[HSE] Ce7Y2Pt2Pa2O24 (space group Immm): calculated band gap = 1.9 eV
[r²SCAN] Cd3(CO3)2 (space group P-1): calculated least direct gap = 2.64 eV
[r²SCAN] Y5Rh2Pd13 (space group No. 123): magnetic moment = 0.0 μB/atom
[r²SCAN] CaPt3O6 (space group No. 65): formation energy = -1.2 eV/atom
[G0W0 from r²SCAN (with r²SCAN's spin-orbit coupling added)] zinc silicon arsenide (space group No. 112): calculated least direct gap by G0W0 with spin-orbit coupling = 1.37 eV, calculated excess of the least direct gap over the band gap by G0W0 with spin-orbit coupling = 0.36 eV
[r²SCAN+U] BeCo35O36 (space group Pm): shear modulus = 36 GPa, Young's modulus = 101 GPa
[r²SCAN+rVV10] Zn6As3Br2Cl (space group No. 55): shear modulus = 18 GPa, Young's modulus = 47 GPa
[HSE] Li12Mo5PoO24 (space group P1): magnetic moment = 0.0 μB/atom
[r²SCAN] Zr3Si2C2 (space group No. 194): formation energy = -0.7 eV/atom
[HSE] MgHg2Se2S (space group Cmc21): calculated least direct gap = 1.28 eV, calculated band gap with spin-orbit coupling = 1.21 eV
[HSE] MgV4O8 (space group No. 44): largest atomic moment = 1.46 μB, magnetisation = 0.00 T, lead of parallel spins over the best other order = -11 meV per magnetic atom
[r²SCAN+rVV10] Zr3C2 (space group P-3m1): largest atomic moment = 0.07 μB, magnetisation = 0.00 T, size of the spin polarisation at Fermi level = 0.00 %, lead of parallel spins over the best other order = -6 meV per magnetic atom
[r²SCAN] aluminum tetraoxycarbide (space group No. 36): density = 2.74 g/cm³, energy above competing phases = -2 meV/atom, cohesive energy = 6.21 eV/atom
[r²SCAN] chalcopyrite copper indium sulfide(110) slab (space group No. 122): ionization potential = 5.2 eV [experiment: CuInS2 (I-42d): ionisation energy 5.05 eV]
[HSE] Ca2PbSnSi2O10 (space group No. 4): calculated least direct gap = 3.25 eV
[r²SCAN+U] Fe3Sb2O10 (space group P42/mnm) (remark: the magnetic order is undecided): largest atomic moment = 3.96 μB, magnetisation = 0.29 T, size of the spin polarisation at Fermi level = 100 %, lead of parallel spins over the best other order = -49 meV per magnetic atom